| Crystal | Method | Remark | Result |
|---|---|---|---|
| Be3Ni on amorphous HfSiO4 | r²SCAN | a learned potential made the glass; this method failed a lab check: effective work function on HfO₂ | Φm,eff 4.043 eV |
| crystalline TiC–amorphous Al₂O₃ interface, with 4.5 O/nm² at the interface | r²SCAN | a learned potential made the glass; this method failed its lab check | Φm,eff 3.480 eV |
| crystalline Hf3TiC4 on amorphous HfO2 with 2 O/nm² between them | r²SCAN | a learned potential made the glass; this method failed its lab check | Φm,eff 3.521 eV |
| crystalline NbW–amorphous HfO₂ interface, with 4.5 O/nm² at the interface | r²SCAN | a learned potential made the glass; this method failed its lab check | Φm,eff 4.082 eV |
| crystalline HfNbC₂–amorphous ZrO₂ interface, with 2 O/nm² at the interface | r²SCAN | a learned potential made the glass; this method failed its lab check | Φm,eff 4.835 eV |
| Mo3Be on amorphous SiO2 | r²SCAN | a learned potential made the glass | Φm,eff 4.091 eV; Φm,vac (separated metal slab) 4.008 eV |
| W3Mg on amorphous Al2O3 | r²SCAN | a learned potential made the glass; this method failed a lab check: effective work function on HfO₂ | Φm,eff 3.504 eV |
| largely disordered Zr₃Ti–amorphous ZrO₂ interface, with 7 O/nm² at the interface | r²SCAN | a learned potential made the glass; this method failed its lab check | Φm,eff 3.478 eV |
| crystalline Tc–amorphous Al₂O₃ interface, with 7 O/nm² at the interface | r²SCAN | a learned potential made the glass; this method failed its lab check | Φm,eff 5.602 eV |
| PtTa on amorphous SiO2 | r²SCAN | a learned potential made the glass | Φm,eff 4.292 eV; Φm,vac (separated metal slab) 4.378 eV; work of adhesion Wad for rigid separation 1.322 J m-2 |
| AgMo–amorphous ZrO₂ interface | r²SCAN | a learned potential made the glass; this method failed a lab check: effective work function on HfO₂ | Φm,eff 3.996 eV |
| crystalline HfMo–amorphous ZrO₂ interface, with 4.5 O/nm² at the interface | r²SCAN | a learned potential made the glass; this method failed its lab check | Φm,eff 3.415 eV |
| BiLu on amorphous ZrO2 | r²SCAN | a learned potential made the glass; this method failed a lab check: effective work function on HfO₂ | Φm,eff 3.563 eV |
| crystalline Nb₃Pb–amorphous Al₂O₃ interface, with 2 O/nm² at the interface | r²SCAN | a learned potential made the glass; this method failed its lab check | Φm,eff 4.008 eV |
| Re₃Y–amorphous HfO₂ interface | r²SCAN | a learned potential made the glass; this method failed a lab check: effective work function on HfO₂ | Φm,eff 3.502 eV |
| crystalline ZrN–amorphous ZrO₂ interface | r²SCAN | a learned potential made the glass; this method failed its lab check | Φm,eff 3.411 eV |
| Cd₃Rh–amorphous Al₂O₃ interface | r²SCAN | a learned potential made the glass; this method failed a lab check: effective work function on HfO₂ | Φm,eff 3.808 eV |
| largely disordered Y3Sc on amorphous Al2O3 with 7 O/nm² between them | r²SCAN | a learned potential made the glass; this method failed its lab check | Φm,eff 3.113 eV |
| crystalline Hf₃MoN₄–amorphous ZrO₂ interface, with 7 O/nm² at the interface | r²SCAN | a learned potential made the glass; this method failed its lab check | Φm,eff 4.589 eV |
| largely disordered AuTi–amorphous HfSiO₄ interface, with 7 O/nm² at the interface | r²SCAN | a learned potential made the glass; this method failed its lab check | Φm,eff 4.624 eV |
| MgSi₃–amorphous HfO₂ interface | r²SCAN | a learned potential made the glass; this method failed a lab check: effective work function on HfO₂ | Φm,eff 3.365 eV |
| crystalline HfTi–amorphous HfO₂ interface | r²SCAN | a learned potential made the glass; this method failed its lab check | Φm,eff 3.621 eV |
| crystalline Os₃Tc–amorphous Al₂O₃ interface, with 4.5 O/nm² at the interface | r²SCAN | a learned potential made the glass; this method failed its lab check | Φm,eff 5.249 eV |
| TaW–amorphous HfO₂ interface | r²SCAN | a learned potential made the glass; this method failed a lab check: effective work function on HfO₂ | Φm,eff 3.825 eV |
| crystalline ScZrN₂–amorphous HfO₂ interface, with 2 O/nm² at the interface | r²SCAN | a learned potential made the glass; this method failed its lab check | Φm,eff 4.099 eV |
| crystalline Nb₃MoC₄–amorphous HfSiO₄ interface, with 2 O/nm² at the interface | r²SCAN | a learned potential made the glass; this method failed its lab check | Φm,eff 5.552 eV |
| largely disordered Sr₃Ag–amorphous HfO₂ interface, with 4.5 O/nm² at the interface | r²SCAN | a learned potential made the glass; this method failed its lab check | Φm,eff 3.461 eV |
| crystalline IrPt on amorphous ZrO2 | r²SCAN | a learned potential made the glass; this method failed its lab check | Φm,eff 4.967 eV |
| crystalline NbOs–amorphous HfO₂ interface, with 4.5 O/nm² at the interface | r²SCAN | a learned potential made the glass; this method failed its lab check | Φm,eff 4.230 eV |
| AuZr–amorphous HfO₂ interface | r²SCAN | a learned potential made the glass; this method failed a lab check: effective work function on HfO₂ | Φm,eff 3.618 eV |
| Ni3Au on amorphous Al2O3 | r²SCAN | a learned potential made the glass; this method failed a lab check: effective work function on HfO₂ | Φm,eff 4.529 eV |
| crystalline Ti₃VC₄–amorphous HfO₂ interface, with 7 O/nm² at the interface | r²SCAN | a learned potential made the glass; this method failed its lab check | Φm,eff 3.926 eV |